DFT results

Sn1 Te4 Tl2 Zn1 (I-42m)
functional: r²SCAN+rVV10
distance to the next valence band: 0.53 eV

lithiotantite (LiTa3O8)
functional: r²SCAN
distance to the next valence band: 0.00 eV

C20H20I3N4O2Re (P-1)
functional: r²SCAN+rVV10
distance to the next valence band: 0.41 eV

Li6 O7 Sn2 (P-1)
functional: r²SCAN
distance to the next valence band: 0.01 eV

C11H14N4O5 (P-1)
functional: r²SCAN+rVV10
distance to the next valence band: 0.03 eV

Ga2 H8 Li1 Rb1 (R-3)
functional: r²SCAN
distance to the next valence band: 0.10 eV

O9 P2 Sn4 (P2_1/c)
functional: r²SCAN
distance to the next valence band: 0.00 eV

Ac1 Al1 Be1 O4 (I-4)
functional: r²SCAN
distance to the next valence band: 0.00 eV

Ca4 Cu1 P3 (P6_3/mmc)
functional: r²SCAN
distance to the next valence band: 0.00 eV

Mg3 Sn1 Te4 (I-42m)
functional: r²SCAN+rVV10
distance to the next valence band: 1.77 eV

BaCaIn2Cl6 (R3)
functional: r²SCAN+rVV10
distance to the next valence band: 0.18 eV

RbHgI (P4/nmm)
functional: r²SCAN+rVV10
distance to the next valence band: 0.48 eV

RbSiHSe3 (C2/m)
functional: r²SCAN+rVV10
distance to the next valence band: 0.05 eV

InSe (Pnnm)
functional: r²SCAN+rVV10
distance to the next valence band: 0.52 eV

Cs2 Nb1 Rb1 Te4 (I-42m)
functional: r²SCAN+rVV10
distance to the next valence band: 0.00 eV

Cu2 F8 Zn1 (P4/mcc)
functional: r²SCAN
distance to the next valence band: 0.00 eV

C2H4CdN8O2 (P-1)
functional: r²SCAN+rVV10
distance to the next valence band: 0.54 eV

C15H12Cl2N2O3 (Cc)
functional: r²SCAN+rVV10
distance to the next valence band: 0.00 eV

As1 Li2 Na1 S4 (Pmn2_1)
functional: r²SCAN
distance to the next valence band: 0.12 eV

Sn1 Te4 Y2 (C2/m)
functional: r²SCAN+rVV10
distance to the next valence band: 0.54 eV

Cu1 In1 Se4 Sn1 (I-4)
functional: r²SCAN+rVV10
distance to the next valence band: 0.00 eV

LiRa4Bi3O12 (Im-3m)
functional: r²SCAN
distance to the next valence band: 0.00 eV

B2 Ba2 K1 Na1 O6 (C2/m)
functional: r²SCAN
distance to the next valence band: 0.11 eV

AgAuGa2S4 (I-4)
functional: r²SCAN
distance to the next valence band: 0.22 eV

Ba2 Mo1 O6 Sr1 (C2/m)
functional: r²SCAN
distance to the next valence band: 0.14 eV

KPO2F2 (Pnma)
functional: r²SCAN
distance to the next valence band: 0.00 eV

C16H18BrNO2 (P21)
functional: r²SCAN+rVV10
distance to the next valence band: 0.00 eV

Cl6 Na2 Rb1 Tl3 (C2/m)
functional: r²SCAN+rVV10
distance to the next valence band: 0.26 eV

Tl2GeIBr3 (I4mm)
functional: r²SCAN+rVV10
distance to the next valence band: 1.86 eV

ordered Sr0.8Ca0.2Te (I4/mmm)
functional: r²SCAN+rVV10
distance to the next valence band: 0.00 eV

Na2NbO3F (P4/nmm)
functional: r²SCAN
distance to the next valence band: 0.00 eV

C15H10ClNO2 (P-1)
functional: r²SCAN+rVV10
distance to the next valence band: 0.09 eV